DFT results

crystal  space group  case  theory  quadrupole coupling eQVzz/h of ¹⁴N [MHz]  net spin on the atom (in its Voronoi cell) [electrons]
β-Si3N4  P63/m  vacancy of Si, charge -1, spin 1/2, about C1 symmetry, nucleus: N with 2 Si at 1.69 Å, with the most spin  r2SCAN on HSE06 geometries  5.03  0.746